tetragonal Pd3Ni in I4/mmm by MEAM (force field) => lowest optical phonon at the zone centre (negative if imaginary) 143.0 cm⁻¹
trigonal CsCrVCl6 in P312 by PBEsol => lowest optical phonon at the zone centre (negative if imaginary) 44.16 cm⁻¹
orthorhombic Ca2MgS3 in Immm by PBEsol => lowest optical phonon at the zone centre (negative if imaginary) 107.8 cm⁻¹
monoclinic LaY2ScO6 in Cm by SevenNet-0 (machine-learned potential) => lowest optical phonon at the zone centre (negative if imaginary) 85.23 cm⁻¹
tetragonal Sc3VRu4 in P4/mmm by PBEsol => lowest optical phonon at the zone centre (negative if imaginary) 69.95 cm⁻¹
orthorhombic ordered Cd0.2Hg0.8S0.2Se0.8 in Imm2 by SevenNet-l3i5 (machine-learned potential) => lowest optical phonon at the zone centre (negative if imaginary) 19.64 cm⁻¹
tetragonal CaPdPtGe2 in I-4m2 by SevenNet-0 (machine-learned potential) => lowest optical phonon at the zone centre (negative if imaginary) -29.11 cm⁻¹
In2Ga3P2Sb3 in Cm by PET-OMat-S+D3(BJ) (machine-learned potential) => lowest optical phonon at the zone centre (negative if imaginary) 37.56 cm⁻¹